LiGeAsTe (space group Pca2_1) | DFT-r2SCAN | E_f: -0.43 eV atom⁻¹
Be35MnSe36 (space group Cm) | DFT-r2SCAN | E_f: -0.85 eV atom⁻¹
ScAl3N4 (space group Cm) | DFT-r2SCAN | E_f: -1.59 eV atom⁻¹
Fe6CoGe (space group R-3m) | DFT-r2SCAN | E_f: -0.09 eV atom⁻¹
Ba2CdCl6 (space group P2_1/c) | r2SCAN+rVV10 | E_f: -2.48 eV atom⁻¹
Ti4SnSe8 (space group R-3m) | r2SCAN+rVV10 | E_f: -1.17 eV atom⁻¹
khatyrkite (copper dialuminide) | DFT-PBEsol | E_f: -0.17 eV atom⁻¹ [experiment: formation enthalpy -9.75 kcal/mol (298 K)]
B-site ordered inverse spinel diiron nickel tetraoxide (space group P4_122) | r2SCAN+U+rVV10 | E_f: -1.60 eV atom⁻¹ [experiment: NiFe2O4 (Fd-3m): formation enthalpy -1084 kJ/mol (298 K)]
Th6Mn23-type Lu6Fe23 | r2SCAN+rVV10 | E_f: -0.07 eV atom⁻¹
VCoAs (space group Pnma) | DFT-r2SCAN | E_f: -0.44 eV atom⁻¹
V4P3 (space group Cmcm) | DFT-r2SCAN | E_f: -0.94 eV atom⁻¹
In24CrSi23O72 (space group C2) | DFT-r2SCAN | E_f: -2.35 eV atom⁻¹